With r2SCAN+rVV10, we obtain for trigonal Mg13ZnSe14 in P3m1, trigonal a volumetric mass density of 4.31 g/cm^3, a decomposition energy (negative if stable) of 27 meV/atom and an atomization energy per atom of 3.65 eV per atom.
With HSE06, we obtain for tetragonal Cu2HgZn2Si2Te8 in P-4, tetragonal a mean atomic volume of 29 Å^3/atom.
With Boltzmann equation in r2SCAN+rVV10, we obtain for rhombohedral Au6Sn7Si3P12 in R3, rhombohedral (temperature: 300) a mean ratio of phonon line width to phonon frequency at 300 K (DFT-BTE, r2SCAN) of 5.98 % and a relative coherence contribution to the lattice thermal conductivity at 300 K (BTE, r2SCAN) of 57.39 %.
With r2SCAN+rVV10, we obtain for monoclinic Sr3SnSe2S2 in Cm, monoclinic a mean atomic volume of 29 Å^3/atom.
With r²SCAN, we obtain for rhombohedral Be2BN in R-3m, rhombohedral a formation enthalpy of -0.7 eV per atom.
Calculations on the orthorhombic Gd2AlSbO7 (010) surface in Imma, orthorhombic with r²SCAN yield an E_surf of 1.8 J m⁻².
Calculations on 3R-CuAlO2 with a fit to the RPA's screening (on r2SCAN's bands) yield an inverse screening length μ of 1.40 Å⁻¹.
With AMSET without the carriers' screening of phonons (r2SCAN's bands fitted to HSE06's, with spin-orbit coupling), we obtain for orthorhombic Ga2Te5 in Cmc21, orthorhombic a Seebeck coefficient calculated with AMSET at 600 K and a hole concentration of 10¹⁹ cm⁻³ of 452 μV/K, a polar optical phonon scattering rate of holes in the pure crystal at 600 K of 171.4 per ps, a fraction of hole scattering due to polar phonons in the pure crystal at 600 K of 85 % and a hole conductivity σ_p from AMSET (10¹⁹ holes/cm³, 600 K) of 17 S/cm.